We ran MACE-MPA-0 (machine-learned potential) on a neutral As interstitial in In2AlPAs2 (space group P1) (24-atom cell, from the pure elements) and found that its formation energy E_f is 2.5 eV.

When the Al_Y^0 defect in yttrium orthoaluminate (space group R-3c) (supercell size: 40 atoms, reference: pure elements) is calculated with DFT (PBEsol), the formation energy E_f is 3.3 eV.

When the V_Pt^0 defect (site 2 of 3) in Ti5Pt5Ge3Si2 (space group Imm2) (supercell size: 30 atoms, reference: pure elements) is calculated with DFT (PBEsol), the formation energy E_f is 3.4 eV.

We ran r2SCAN+D3(BJ)-ATM on the Ta_Ga^0 defect in TaRhCuGa (space group F-43m) (supercell size: 32 atoms, reference: pure elements) and found that its formation energy E_f is 2.1 eV.

We ran DFT (PBEsol) on a neutral H interstitial in Si (space group Ia-3) (32-atom cell, from the pure elements) and found that its formation energy E_f is 0.5 eV.

When the V_H^0 defect in SrPtH4 (space group Immm) (supercell size: 36 atoms, reference: pure elements) is calculated with HSE06 hybrid DFT (remark: doubtful: it includes the strain energy of another functional's geometry), the formation energy E_f is 1.4 eV.

When the V_P^0 defect (site 1 of 4) in In5Ga3P4As4 (space group R3m) (supercell size: 48 atoms, reference: pure elements) is calculated with r2SCAN+D3(BJ) (remark: doubtful: it includes the strain energy of another functional's geometry), the formation energy E_f is 3.0 eV.

We ran HSE06 hybrid DFT on the V_Ir^0 defect (next to 2 Ir, 8 Nb and 2 Rh) in Nb4Ir3Rh (space group Pmmm) (supercell size: 32 atoms, reference: pure elements) (remark: doubtful: it includes the strain energy of another functional's geometry) and found that its formation energy E_f is 3.7 eV.

When the Ir_i^0 defect in Ba4Sr5Ir (space group I4/mmm) (supercell size: 30 atoms, reference: pure elements) is calculated with vdW-DF-cx (remark: doubtful: it includes the strain energy of another functional's geometry), the formation energy E_f is -0.1 eV.

When the V_S^0 defect (site 2 of 4) in Cd7HgS4Se4 (space group P1) (supercell size: 32 atoms, reference: pure elements) is calculated with DFT-LDA (remark: doubtful: it includes the strain energy of another functional's geometry), the formation energy E_f is 2.6 eV.

We ran SevenNet-0 (machine-learned potential) on a neutral Ru vacancy in Ti5Ru2C3 (space group R-3m) (40-atom cell, from the pure elements) and found that its formation energy E_f is 1.9 eV.

When the Rh_Pd^0 defect in delafossite RhPdO2 (supercell size: 28 atoms, reference: pure elements) is calculated with DFT (PBEsol), the formation energy E_f is 0.5 eV.

We ran r2SCAN meta-GGA on the V_Cd^0 defect (site 3 of 3) in cadmium selenide (space group R3m) (24-atom cell, Se-rich growth conditions) and found that its formation energy E_f is 2.3 eV.

When the v_Mo^0 defect in MoVSe4 (space group Pmma) (supercell size: 24 atoms, reference: pure elements) is calculated with TM (remark: doubtful: it includes the strain energy of another functional's geometry), the formation energy E_f is 3.9 eV.

When the V_P^0 defect (site 1 of 3) in CuGe2P3 (space group Cc) (supercell size: 36 atoms, reference: pure elements) is calculated with r2SCAN+D3(BJ)+SOC (remark: doubtful: it includes the strain energy of another functional's geometry), the formation energy E_f is 1.6 eV.

We ran DFT (PBEsol) on the V_Ta^0 defect (next to 12 Mn and 4 Ta) in TaMn3 (space group P3m1) (36-atom cell, Ta-rich growth conditions) (remark: not the ground state) and found that its formation energy E_f is 4.0 eV.